At the r2SCAN+rVV10 level, the removal of one surface atom as AlCl3(g) on AlN(0001), with OH on three in four of the top Al atoms and H2O on the rest, after adsorbing 8.0 HCl per nm² (1.00 nm² cell) (remark: not checked against measurements; a rebuilt layer, which a real surface needn't reach; an upper bound; the polar slab has an unscreened field; the starting surface has a lower form) shows a removal energy (at the easiest site found, with any ligands taken from the surface) of 3.36 eV.
At the r2SCAN+rVV10 on rev-vdW-DF2 geometries level, an ordered monolayer of the phosphonic acid C4H11O3P (R-PO(OH)2 → RPO3H* + ½ H2, R = butyl) on bare Cu(110) surface (grafting density 3.19 molecules/nm², 2 per simulation cell) (remark: not checked against measurements) shows a work function of the uncoated surface of 4.56 eV.
According to HSE06, Y$_{\mathrm{Hf}}$-Li$_{\mathrm{i}}$ in baddeleyite-type hafnium(IV) oxide (charge -1, spin 1/2, about C1 symmetry, nucleus: Hf with 7 O at 2.04 to 2.26 Å, 3.64 Å from the atom with the most spin) (remark: hardly checked against measurements for such a metal; this charge is never the stable one; the orbital term is left out, and may be large; the isotropic part lacks core polarization) has an isotropic ¹⁷⁷Hf hyperfine coupling a of 12.7 MHz and an axial ¹⁷⁷Hf hyperfine coupling b (A∥ = a + 2b) of -0.38 MHz.
At the DD-r2SCAN level, C on O's site next to C on Si's site in α-quartz SiO2 (P3221) (in its lowest form at each charge) (remark: the supercell may bias an open shell's anisotropy; not checked against measurements) shows a slope of the formation energy with tensile biaxial strain in the (001) plane (charge +1, Fermi level at the valence band top) of 189 meV/%, a slope of the formation energy with tensile strain under uniaxial stress along [100] (charge +1, Fermi level at the valence band top, minimum over orientations) of 43 meV/% and a slope of the formation energy with tensile strain under uniaxial stress along [100] (charge +1, Fermi level at the valence band top, maximum over orientations) of 147 meV/%.
At the LDA level, Pca2_1 HfO$_2$:Mg with 3.12% Mg on the cation sublattice and 1.56% compensating plus 3.12% uncompensated V_O on the O sublattice (cell and ions relaxed to zero stress, single Hf$_{31}$MgO$_{61}$ SQS cell) (remark: not checked against measurements) shows a mean static permittivity (at fixed strain) of 21.3, a mean optical permittivity of 5.49, a static permittivity along the long axis a (at fixed strain) of 19.0, a static permittivity along b (at fixed strain) of 22.9 and a static permittivity along the polar axis c (at fixed strain) of 22.0.
At the r2SCAN+rVV10 level, a surface Y atom (bonded to 5 O, and to Cl of the adsorbate; 1.3 Å below the adsorbate-free surface's top heavy atom; one of 2 alike) beside intact adsorbed MoO2Cl2 on bare bixbyite Y2O3(111) (coverage 0.52 per nm²) (remark: partly dissociated, with a bond stretched by over 18%; at best metastable, as a reacted form is lower) shows a shortest bond length Y-O of 2.13 Å, a longest bond length Y-O of 2.51 Å and a bond length Y-Cl (to the adsorbate) of 2.77 Å.
At the r2SCAN level, interstitial Ar at the perfect 60° dislocation in Si (Fd-3m) (Burgers vector 1/2⟨110⟩, line along ⟨110⟩, glide plane (111), core structure: glide set, with a 5/7 ring and its core atoms paired along the line, one defect per 15.4 Å of line) (remark: not checked against measurements) shows a transition level above the bulk valence band (+1/0, in the bulk) of 0.21 eV and a transition level above the bulk valence band (0/-1, in the bulk) of 0.75 eV.
According to r2SCAN, a Zn atom (bonded to 4 O; 3.88 Å from the defect) at interstitial H (charge +1; as a hydroxyl; nearest metals Zn at 2.4 Å, Zn at 2.4 Å, Zn at 2.5 Å, Zn at 2.5 Å and In at 3.0 Å) in amorphous In-Zn oxide (In:Zn = 1:3) (remark: not checked against measurements; a learned potential made the glass; includes a lasting rearrangement of the glass; without the cell's charged background, about 0.2 eV higher per unit of positive charge; with the core hole its sign may differ) has an initial-state Zn 1s binding-energy shift (relative to its element's mean in the defect-free film) of 0.28 eV and an initial-state Zn 1s binding-energy shift (relative to the same atom without the defect) of 0.07 eV.
According to DD-RSH-CAM, a Cl$_{\mathrm{Se}}$ center in MgZnSe$_2$ (No. 115) (chemically ordered alloy) (remark: a charge may not be stable; this method missed its lab check) has a transition level above valence band (+1/-1) of 3.66 eV and a transition level below conduction band (+1/-1) of 0.09 eV.
According to RPBE//rev-vdW-DF2, the reaction Ir(CH2CHCHCH2)(Cp)* → Ir(Cp)* + CH2CHCHCH2* on Ir(111) precovered with 7.4 O per nm² (periodic surface cell of 1.61 square nanometres) (remark: DFT didn't follow the whole path; the reactant is unbound in this method, so this means little) has an activation barrier from the adsorbed reactant of 0.99 eV.
According to r2SCAN, Al diffusion along the Σ17 (530)[001] symmetric tilt grain boundary in bcc Mo (remark: this method missed its lab check) has a migration barrier of the pair of substitutional Al and a vacancy on Mo sites (along [001]) of 1.63 eV, a migration barrier of the pair of substitutional Al and a vacancy on Mo sites (along [3-50]) of 1.66 eV and a migration barrier of the Al interstitial or interstitialcy (along [001]) of 1.43 eV.
According to r2SCAN, a Pd$_{\mathrm{C}}$ center in diamond (carbon) (net magnetization 0 μB (q = +2), 1 μB (q = +1)) (remark: such values missed their lab check) has a relaxation energy (charge +2, from the geometry of charge +1) of 0.24 eV, a Huang Rhys factor (charge +2, from the geometry of charge +1) of 6.5, an effective phonon energy (charge +2, along the +2/+1 configuration coordinate) of 37 meV, a relaxation energy (charge +1, from the geometry of charge +2) of 0.22 eV, a Huang Rhys factor (charge +1, from the geometry of charge +2) of 5.9 and an effective phonon energy (charge +1, along the +2/+1 configuration coordinate) of 37 meV.
According to r2SCAN ΔSCF on r2SCAN+rVV10 geometries, a C atom (in C4H10Ga; bonded to 3 H and C; C-C 1.53 Å) of the adsorbed product of the step O-H* + GaEt3 → O-GaEt2* + C2H6 on OH-terminated β-Ga$_2$O$_3$(010) with 5.8 terminal and 5.8 bridging hydroxyls per nm² (surface concentration Γ = 0.73 nm⁻²) (remark: its lab check passed, but had no case like this; the product may have lower forms) has a core-level C 1s binding energy (from the vacuum level of the adsorbate-free surface, calibrated to one measured line) of 289.88 eV.
At the DD-r2SCAN level, Mg$_{\mathrm{Si}}$-Mg$_{\mathrm{Si}}$ in 4H-carborundum (hk configuration on the Si sublattice, M = 5 μB (q = +1) and 4 μB (q = 0), metastable geometry in the 0 charge state) (remark: the spin is unsure; the carrier changes its orbital on the way; such barriers missed their lab check, and real ones can be far lower) shows a classical capture barrier from the configuration-coordinate curves (hole capture at charge 0) of 0.02 eV and a Marcus capture barrier (hole capture at charge 0) of 0.01 eV.
According to r2SCAN molecular dynamics, the recoil ejection of Ge from the surface of p(2×2)-reconstructed clean Ge(100) with buckled dimers (50° off-normal (outward) kick at a random open azimuth to the topmost Ge with 3 Ge-Ge bonds to the surface, 11.08 eV, one trajectory, 1.28 nm² cell, 0 K) has a gain in potential energy (at 14.84 fs) of 1.24 eV, a gain in potential energy (at 31.52 fs) of 3.10 eV, a gain in potential energy (at 52.01 fs) of 4.14 eV, a gain in potential energy (at 73.75 fs) of 4.65 eV, a gain in potential energy (at 100.67 fs) of 4.75 eV and a gain in potential energy (at 127.54 fs) of 4.64 eV.
According to DD-RSH-CAM, a Ru$_{\mathrm{i}}$ center in MgZn$_7$Se$_8$ (No. 216) (chemically ordered alloy) (remark: a lower state may be missing; less sure for a partly filled d or f shell; this method missed its lab check) has a transition level above valence band (+2/+1) of 1.22 eV, a transition level below conduction band (+2/+1) of 1.98 eV, a transition level above valence band (+1/0) of 2.02 eV and a transition level below conduction band (+1/0) of 1.18 eV.
According to LAK on r2SCAN geometries, 3C-SiC (F-43m) with Ti on 1.56% of the Si sites (7.6×10²⁰ cm⁻³) (periodic array of neutral dopants, at the undoped r2SCAN lattice, no spin-orbit coupling) (remark: not checked against measurements) has a shift of the valence band edge on doping (aligned at the host's cores) of -0.045 eV, a spectral weight kept by the valence band edge of 98 %, a share of the valence band edge on Ti of 1.0 %, a shift of the conduction band edge on doping (aligned at the host's cores) of -0.010 eV, a spectral weight kept by the conduction band edge of 95 % and a share of the conduction band edge on Ti of 4.6 %.
According to HSE06 on r2SCAN geometries, an O atom (bonded to 3 In; 2.37 Å from the defect) at an O vacancy holding two H (charge +2; as one H on metal and a hydroxyl; the missing O was bonded to 3 In; nearest metals In at 1.9 Å, In at 2.2 Å, In at 2.7 Å, In at 3.1 Å and In at 3.3 Å) in amorphous In-Zn oxide (In:Zn = 5:1) (remark: such values missed their lab check; a learned potential made the glass) has a quadrupole coupling C_Q of ¹⁷O of 4.71 MHz.
According to r2SCAN+rVV10, the reaction Fe(hfac)* + Cl* → Fe vacancy + FeCl(hfac)(g) at a top Fe atom (originally bonded to 5 Cl) on FeCl2(10-14) (1.50 nm² cell) (remark: not checked against measurements; includes a rearrangement of the surface; the vacancy's form may be peculiar to r2SCAN+rVV10) has a desorption energy of the etch product of 1.77 eV.
At the r2SCAN level, a Ga atom (bonded to 4 O; 3.85 Å from the defect) at an O vacancy with one H 2.2 Å away (charge -1; as H on metal; the missing O was bonded to 4 In; the metals nearest to the vacant site are In at 1.8 Å, In at 2.0 Å, In at 2.4 Å, In at 2.6 Å and In at 3.7 Å) in a-InGaZnO (In:Ga:Zn = 3:1:1) (remark: such values missed their lab check; a learned potential made the glass; it may ionize in a larger cell; metals trap two of the electrons, and in HSE06 such forms are almost never as stable as charge +1) shows a quadrupole coupling C_Q of ⁷¹Ga of 22.8 MHz and a field-gradient asymmetry η of 0.70.
According to r2SCAN+rVV10//rev-vdW-DF2, the reaction Si3H8* → SiH3SiHSiH3* + H* on Si-terminated TaSi2(10-12) precovered with 7.9 CH3 per nm² (1.53 nm² cell) (remark: the same calculation in rev-vdW-DF2 missed its lab check on clean surfaces' barriers; the surface itself rearranges; the layer rearranges into a higher form than its reference, and a lower one may exist; an adsorbed state may be short-lived; the layer has a lower arrangement that the search missed; the saddle has no imaginary mode on a rigid slab; counts from the reactant's rearranged layer; the top may be too high, as its layer is in a higher form than the reactant's; the saddle is mainly another motion than the bond's breaking; further bonds break past the saddle) has a reverse activation barrier from the separately adsorbed products of 2.22 eV.
According to RPBE//rev-vdW-DF2, RuCl4(ads) on O-precovered Ru(0001) with an O areal density of 9.8 × 10^14 cm⁻² (slab area 1.02 × 10⁻¹⁴ cm² per cell) (remark: the same calculation in rev-vdW-DF2 missed its lab check on clean surfaces) has an adsorption energy (negative if bound) of -0.18 eV.
According to RPBE, aluminium arsenide (AlAs) (No. 216) (relaxed (111)[11$\bar{2}$] shear, constant hydrostatic P = 8 GPa, stress and strain measured from the pressurized state) has a true shear stress (at 1.4% shear strain) of 0.44 GPa, a true shear stress (at 3.5% shear strain) of 1.02 GPa, a true shear stress (at 7% shear strain) of 1.88 GPa, a true shear stress (at 10.5% shear strain) of 2.58 GPa, a true shear stress (at 14% shear strain) of 3.12 GPa and a true shear stress (at 17.5% shear strain) of 3.52 GPa.
At the RPBE level, C$_{\mathrm{i}}$-V$_{\mathrm{Ru}}$ in Ru$_2$Si (No. 62) (vacancy on the 4c Ru site whose nearest neighbor is Si at 2.44 Å, in a hole beside the vacant site) (remark: not checked against measurements; only metastable, as the same atoms are lower as a pair) shows a formation energy relative to that of C's most stable site (extreme Ru-rich limit, where a native defect costs no energy) of 1.29 eV, a formation energy relative to that of C's most stable site (extreme Si-rich limit, where a native defect costs no energy) of 0.64 eV and a formation energy relative to that of C's most stable site (chemical potentials midway between their two extremes) of 0.97 eV.
At the HSE06 on r2SCAN geometries level, a Ga atom (bonded to 4 O; 2.73 Å from the defect) at interstitial H (charge -1; as a hydroxyl; nearest metals Ga at 2.4 Å, Ga at 2.6 Å, In at 2.6 Å, Ga at 2.7 Å and In at 3.0 Å) in amorphous oxide of In and Ga in the atomic ratio 1:2 (remark: such values missed their lab check; a learned potential made the glass; metals trap two of the electrons, and in HSE06 such forms are almost never as stable as charge +1) shows a quadrupole coupling C_Q of ⁷¹Ga of 12.4 MHz.
According to ωB97M-V//ωB97X-D3(BJ), gaseous Cr(C2H4)(CO)4⁻ (anion of: tetracarbonyl(ethylene)chromium) has a ground-state spin multiplicity of 2.
According to RPBE//rev-vdW-DF2, CH3 adsorbed on Rh(111) precovered with 11.9 F per nm² (1.01 nm² cell) (remark: the same calculation in rev-vdW-DF2 missed its lab check on clean surfaces) has an adsorption energy (negative if bound) of -0.98 eV and a change in adsorption energy from the clean surface (positive if weaker) of 0.43 eV.
According to HSE06 ΔSCF on r2SCAN+rVV10 geometries, a Si atom (in C3H9Si; bonded to 3 C, and to O of the surface) of reacted SiHMe3 (split into C3H9Si (on O) and OH (with O from the slab, with no bond to the surface)) on pristine Cu$_2$O(111) (surface concentration Γ = 0.81 nm⁻²) (remark: its lab check passed, but had no case like this; another termination may be more stable; the surface is metastable, as it has a lower form; includes a rearrangement of the slab; other products may be lower) has a core-level Si 2p3/2 binding energy (from the vacuum level of the adsorbate-free surface, calibrated to one measured line) of 106.56 eV.
According to RPBE//r2SCAN+rVV10, the reaction Al* + 3 HCl(g) + 2 PEt3(g) → Al vacancy holding 3 H + AlCl3(PEt3)2(g) at a top Al atom (originally bonded to 3 O) on clean (0001)-oriented α-Al$_2$O$_3$ slab (in-plane supercell area: 1.37 nm2) (remark: not checked against measurements) has an overall reaction energy per atom removed of -2.51 eV.
According to HSE06, N_O near the a-Al$_2$O$_3$/a-InGaZnO$_4$ interface (2.6 Å from interface 2 in a-Al$_2$O$_3$, coordinated by 2 Al) (remark: one site in one model; its depth differs with its charge; this method missed its lab check) has an isotropic N-14 hyperfine coupling of the atom with the most spin (charge state +2) of 41.0 MHz.
According to PBE0-D3(BJ)//ωB97X-D3(BJ), gaseous SbMe2(NiPr2) (name: (diisopropylamido)dimethylantimony) (remark: not checked against measurements) has a vertical ionization energy of 7.17 eV.
According to r2SCAN+rVV10, a substrate-free GeO$_2$ film (tetragonal rutile, P42/mnm) with (110) orientation and 4 layers of cations (2×1 slab model with a 36 Å² cross section, 2 NH$_3$ added to each of its two faces) (remark: the same calculation in HSE06 missed its lab check; sensitive to the arrangement of H; the k-mesh can miss a band edge) has an ionisation energy (from the bulk band edge, mean of both faces) of 5.86 eV.